First-principles data

Within r2SCAN+rVV10, Fm-3m Th(111) on Pm-3m Fe4N(111) is found to have a work of separation of 3.64 J/m², a shortest distance across of 2.13 Å and a contact potential of -2.07 eV. the interface of LaScO₃ with PbHfO₃, coherently strained to (001)-oriented BiLuO₃ was studied in a dielectric-dependent hybrid + spin-orbit coupling (remark: this method failed a lab check: barrier for electrons), where its electron barrier from the first layer into the second equals -2.205 eV. CuCl (110)/cubic ZnS (110) was studied in HSE06 hybrid DFT (remark: not checked against measurements), where its valence offset (film less substrate) equals 1.04 eV and its conduction offset (film less substrate) equals -0.01 eV. I-42d ZnSnAs2(110) on P-4m2 InGaP2(100) [zincblende (110)] was studied in r2SCAN+rVV10 with HSE06 band edges (remark: not checked against measurements), where its valence offset (film less substrate) equals 0.48 eV and its conduction offset (film less substrate) equals -0.65 eV. a-SiO₂/largely crystalline HfO₂ with a layer of (La,Zr)Ox, La:Zr = 50:50, at 3.6×10¹⁴ cations/cm² was studied in r2SCAN meta-GGA (remark: a learned potential made the glass; this method failed its lab check), where its threshold shift equals -0.257 V, its added thickness equals 1.384 Å and its energy per cation from its crystalline oxide equals -0.177 eV. Within r2SCAN+rVV10, a bilayer with HfSe₂ on top of GaSe is found to have a binding energy of 12.94 meV/Å², a spacing of 3.51 Å and an interface dipole of 0.071 eV. Within r2SCAN+rVV10 with HSE06 band edges, Sb (0001) in contact with brookite-structured TiO₂ (001) is found to have an electron barrier of 0.90 eV. Ir₂Si/Si (001), with interfacial Te was studied in r2SCAN meta-GGA, where its interface energy equals 0.11 J/m². LaYO₃ (110) on top of BaMg₂As₂ (0001) was studied in r2SCAN+rVV10, where its work of separation equals 1.31 J/m², its shortest distance across equals 1.92 Å and its interface dipole equals -1.56 eV. I4/mcm AgAuF4(101) on P3121 Se(10-10) was studied in r2SCAN+rVV10 with HSE06 band edges, where its valence offset (film less substrate) equals -1.68 eV and its conduction offset (film less substrate) equals -0.96 eV. P4/nmm NaMgAs(001) on P4/nmm SrTiN2(001) was studied in r2SCAN+rVV10 with HSE06 band edges, where its valence offset (film less substrate) equals 0.39 eV and its conduction offset (film less substrate) equals 0.23 eV. Within r2SCAN with HSE06 band edges, YZn/diamond (110) (remark: this method failed its lab check) is found to have an electron barrier of 4.27 eV and a hole barrier of 1.02 eV. Within dielectric-dependent PBE0, amorphous Hf0.7Mg0.3O1.46N0.16 on GaN (remark: a learned potential made the glass) is found to have a computed insulator gap of 5.464 eV. cubic ZrO₂ (110)/Gd₃NbO₇ (100) was studied in r2SCAN+rVV10 with HSE06 band edges (remark: 4f levels left out), where its valence offset (film less substrate) equals 0.10 eV and its conduction offset (film less substrate) equals 0.83 eV. Within r2SCAN with HSE06 band edges, NbRh/6H-SiC (0001) (remark: this method failed its lab check) is found to have an electron barrier of 0.96 eV and a hole barrier of 1.95 eV. BiO₂ (100)/Rh₂O₃ (100) was studied in r2SCAN+rVV10 with HSE06 band edges, where its valence offset (film less substrate) equals -1.09 eV and its conduction offset (film less substrate) equals -1.35 eV.